According to DFT (r2SCAN), the (100) surface of FeSi4P4 (space group P1) (no spin) has a surface energy of 1.43 J m⁻².